When the point defect Sn(Bi) in Aurivillius-phase calcium bismuth tantalate (space group #36) is calculated with r2SCAN with HSE06 band edges, the luminescence band width at 300 K for capture of a hole by the defect with charge -1 is 0.63 eV. We ran r2SCAN with HSE06 band edges on the point defect Li(Ca) in ordered Ba0.5Ca0.5Ga2O4 (space group #44) and found that its spectral width of the emission at T = 300 K (e⁻ capture, initial q = 0) is 0.84 eV. When the point defect V(Ba) in BaGeO6Te (space group #188) is calculated with r2SCAN with HSE06 band edges, the spectral width of the emission at T = 300 K (e⁻ capture, initial q = -1) is 0.85 eV. When the point defect Cl(O) in scheelite lutetium niobate (space group #88) is calculated with r2SCAN with HSE06 band edges, the luminescence band width at 300 K for capture of a hole by the defect with charge 0 is 0.61 eV. We ran hybrid DFT (HSE06) on the point defect Nb(Hf) in hafnium silicate (space group #141) and found that its spectral width of the emission at T = 300 K (e⁻ capture, initial q = +1) is 0.74 eV. When the point defect V(Zn) in Mg5O6Zn (space group #12) is calculated with r2SCAN with HSE06 band edges (remark: further charges may be stable), the spectral width of the emission at T = 300 K (e⁻ capture, initial q = -1) is 0.72 eV. We ran r2SCAN with HSE06 band edges on the point defect V(O) in Ca2Ge7O16 (space group #117) (site 8i at 0.0 0.38 0.25) (remark: further charges may be stable) and found that its spectral width of the emission at T = 300 K (e⁻ capture, initial q = +1) is 0.72 eV. When the point defect V(Ca) in calcium fluoride (space group #62) is calculated with r2SCAN with HSE06 band edges, the spectral width of the emission at T = 300 K (e⁻ capture, initial q = -1) is 1.03 eV. We ran r2SCAN+rVV10 with HSE06 band edges on the point defect Sn(In) in InLiMg2Se4 (space group #31) and found that its luminescence band width at 300 K for capture of a hole by the defect with charge 0 is 0.40 eV. We ran r2SCAN with HSE06 band edges on the point defect F(i) in BFMg2O3 (space group #62) (remark: further charges may be stable) and found that its spectral width of the emission at T = 300 K (e⁻ capture, initial q = 0) is 1.00 eV. We ran r2SCAN with HSE06 band edges on the point defect N(O) in NASICON-type O12P3RbSn2 (site 18f at 0.09 0.86 0.7) and found that its luminescence band width at 300 K for capture of a hole by the defect with charge -1 is 0.80 eV. When the point defect Ti(Sn) in rutile tin dioxide (space group #136) is calculated with r2SCAN with HSE06 band edges, the spectral width of the emission at T = 300 K (e⁻ capture, initial q = +1) is 0.62 eV. We ran DD-RSH-CAM on interstitial Ta in cubic Sc2O3 (space group Ia-3) and found that its spectral width of the emission at T = 300 K (e⁻ capture, initial q = +5) is 0.73 eV. We ran r2SCAN+rVV10 with HSE06 band edges on the point defect Te(i) in zinc-blende ZnTe and found that its spectral width of the emission at T = 300 K (e⁻ capture, initial q = +1) is 0.21 eV. When Al on Hf's site in Hf7ZrO16 (space group P-1) (site 2i at 0.33 0.09 0.97) is calculated with r2SCAN with HSE06 band edges, the spectral width of the emission at T = 300 K (e⁻ capture, initial q = 0) is 0.68 eV. When the point defect H(i) in Cu3PSSe3 (space group #8) is calculated with r2SCAN with HSE06 band edges, the luminescence band width at 300 K for capture of a hole by the defect with charge 0 is 0.29 eV.